VTlK2Se4 [#121], +2% uniaxial strain parallel to [001]; GGA-PBEsol (remark: without LO-TO splitting); top zone-centre optical mode 370 cm⁻¹
ZnAg2SiO4 [#7], -3% isotropic strain within the (001) plane; GGA-PBEsol (remark: without LO-TO splitting); top zone-centre optical mode 915 cm⁻¹
Mg2Zn2SeTe3 [#160]; PET-MAD-S 1.6 (machine-learned potential) (remark: without LO-TO splitting); top zone-centre optical mode 298 cm⁻¹
hcp Ru, uniaxial [1-100] strain of +2%, laterally clamped; PET-MAD-S 1.6 (machine-learned potential) (remark: without LO-TO splitting); top zone-centre optical mode 221 cm⁻¹